## TiCu₃Zn(001) slab (space group Cmcm)
r2SCAN results
remark: on (001), next to Ti
kinetic barrier to dissociation of surface-bound H₂ with the r2SCAN meta-GGA: 0.13 eV
H₂ dissociation TS energy (r2SCAN): -0.28 eV

## MgZr4N5 (space group I4/m), (001) surface
r2SCAN results
remark: on (001), next to N and Zr
kinetic barrier to dissociation of surface-bound H₂ with the r2SCAN meta-GGA: 0.64 eV
dissociative adsorption barrier of gas-phase H₂ (r2SCAN): 0.54 eV
final-state energy for H₂ dissociation onto adjacent sites (r2SCAN): 0.35 eV
H₂ dissociation TS energy (r2SCAN): 0.54 eV

## Ag₂InGaTe₄(110) slab (space group I-4)
r2SCAN results
remark: on (110), next to In and Te
kinetic barrier to dissociation of surface-bound H₂ with the r2SCAN meta-GGA: 1.11 eV
dissociative adsorption barrier of gas-phase H₂ (r2SCAN): 1.053 eV
final-state energy for H₂ dissociation onto adjacent sites (r2SCAN): 0.24 eV
H₂ dissociation TS energy (r2SCAN): 1.05 eV

## ScNbO₂(100) slab (space group P2₁/m)
r2SCAN results
remark: on (100), next to Nb and O
kinetic barrier to dissociation of surface-bound H₂ with the r2SCAN meta-GGA: 0.96 eV
dissociative adsorption barrier of gas-phase H₂ (r2SCAN): 0.859 eV
final-state energy for H₂ dissociation onto adjacent sites (r2SCAN): 0.33 eV
H₂ dissociation TS energy (r2SCAN): 0.86 eV